DFT results

[DFT-PBEsol] alpha-tungsten, (110) face, film thickness 15.6 Å: workfunction = 4.88 eV [experiment: work function 5.1 eV (single crystal, (110) face, relative to W foil reference taken as 4.55 eV)]
[DFT-PBE] CoAs [Pnma], (001) surface, 8.8 Å film: workfunction = 4.86 eV
[rev-vdW-DF2] orthorhombic PtSi [Pnma], (001) surface, 14.8 Å film: workfunction = 4.86 eV [experiment: PtSi (Pnma): work function 4.97 eV]
[DFT-PBEsol] WGeSi, (001) film, about 12 Å thick ({110} on the underlying tetragonal axes), with Hf for the outermost Ge: workfunction = 3.66 eV
[DFT-PBEsol] LiGe [I41/amd], (001) surface, 11.4 Å film: workfunction = 3.39 eV
[DFT-PBE] Pd-Au-Sn compound PdAuSn₈, (010)-oriented slab, thickness: approx. 12 Å, indexing: ordered cell, substitution: Bi for outermost Sn: workfunction = 3.90 eV
[DFT-PBE] hexagonal Co-Ag compound CoAg [P-6m2], (11-20) face, film thickness 8.0 Å: workfunction = 3.96 eV
[DFT-PBEsol] Nb (niobium), (110)-oriented slab, about 12 Å thick, with silver in place of the outermost niobium: workfunction = 4.16 eV
[DFT-r2SCAN] tetragonal MnSn₂ (manganese distannide) [I4/mcm], (101) face, film thickness 8.2 Å (remark: doubtful): workfunction = 4.33 eV
[DFT-PBEsol] tetragonal Mg-Hg compound MgHg₂ [I4/mmm], (100) face, film thickness 9.5 Å: workfunction = 4.04 eV
[r2SCAN+SOC] tetragonal WSi2 [I4/mmm], (001) surface, 15.6 Å film: workfunction = 4.64 eV [experiment: WSi2 (I4/mmm): work function 4.7 eV (300 K)]
[DFT (LDA)] HfRu, (110) film, about 9 Å thick: workfunction = 4.66 eV
[DFT (LDA)] orthorhombic La-Co-Al compound LaCoAl₄ [Pmma], (001) face, film thickness 20.8 Å: workfunction = 3.37 eV
[vdW-DF-cx] MoCr2Si6 [C222], (001) surface, 12.9 Å film (remark: doubtful): workfunction = 4.42 eV
[PBE+D3] delafossite copper indium oxide, (10-10) face, film thickness 5.7 Å: workfunction = 5.46 eV
[DFT-PBE] tetragonal Ir-Pd compound Ir₂Pd [I4/mmm], (100) face, film thickness 5.5 Å: workfunction = 4.92 eV